trigonal AlBN2(11-20) slab (P3m1, no. 156), 4.3 Å thick film / PBE / electron affinity: 3.08 eV
In6PAs5 (C222) / LDA / calculated gap between filled and empty levels: 0.000 eV
monoclinic Al4B4N7As (Pm, no. 6), C replacing N (site 2 of 7), 7.14% C doping / rVV10 (remark: doubtful: the k-mesh, or the interpolation on it, may be too coarse) / density of states within about 0.4 eV of the Fermi level: 0.038 states/eV per atom
orthorhombic TiSiO4 (Cmmm, no. 65) / SevenNet-l3i5 (machine-learned potential) / formation energy: -2.77 eV per atom
trigonal Ga2AlN2P (P3m1, no. 156), C replacing N (site 4 of 4), 1/12 substitution / PBE / lattice constant a: 3.381 Å / lattice constant c: 16.97 Å / mean distance from the doped site to its 4 nearest neighbours: 1.997 Å / change in volume per atom: -0.626 %
monoclinic BiSbSeTe2 (P2/m, no. 10), freestanding sheet, layer number N = 1 / PBE+D3 / electron affinity: 4.34 eV
Al3InN4 (Pm-3m), C substituting for N (next to 6 Al), 3.12% C / r2SCAN+D3(BJ) / calculated widest gap near the Fermi level: 2.954 eV / calculated gap between filled and empty levels: 0.000 eV
tetragonal Na4IrO4(001) slab (I4/m, no. 87), 9.4 Å thick film / PBE (remark: doubtful: it includes the strain energy of another functional's geometry) / surface energy: 0.48 J/m²
Ru2CoNi (Pmmm) / PBEsol / formation energy: 0.16 eV per atom
monoclinic AgCuAl2 (P2/m, no. 10), neutral Ag monovacancy, simulation box of 32 atoms / r2SCAN / density of states within about 0.4 eV of the Fermi level: 0.325 states/eV per atom
cubic YPb3(111) slab (Pm-3m, no. 221), 17.0 Å thick film / LDA (remark: doubtful) / density of states within about 0.2 eV of the Fermi level: 0.746 states/eV per atom
wolframite-type InTaO4, neutral In self-interstitial, simulation box of 24 atoms / PBE / largest shift of a host atom: 0.612 Å
orthorhombic GaAl5As6 (Pmm2, no. 25), Si replacing As (site 2 of 4), 1/12 substitution / PBE+D3(BJ) (remark: doubtful: it includes the strain energy of another functional's geometry) / substitution energy: 1.80 eV
monoclinic BiSbS3 (P21/m, no. 11), freestanding sheet, number of layers: 2 / HSE06@PBE / electron affinity: 4.98 eV
trigonal InGaAlP3(11-20) slab (P3m1, no. 156), 6.0 Å thick film / HSE06@PBE / ionization energy: 5.93 eV
Ga5P3As2 (R3m) / MACE-MPA-0 (machine-learned potential) / volume: 21.9 Å³ per atom